substitutional Hf on an Zn site with added H near the amorphous Al$_{2}$O$_{3}$/amorphous InGaZn$_{4}$O$_{7}$ interface, z = 2.3 Å into amorphous InGaZn$_{4}$O$_{7}$, with z = 0 at interface 1 | r2SCAN meta-GGA (remark: one site in one model; shallow levels aren't counted) | stable charge across the gap of amorphous InGaZn4O7 3 e
substitutional germanium (Ge_Zn) near the interface in an amorphous HfO$_{2}$-on-InGaZn$_{4}$O$_{7}$ stack, both layers amorphous, z = 2.3 Å into amorphous InGaZn$_{4}$O$_{7}$, with z = 0 at interface 1 | TASK (remark: one site in one model; shallow levels aren't counted) | stable charge across the gap of amorphous InGaZn4O7 2 e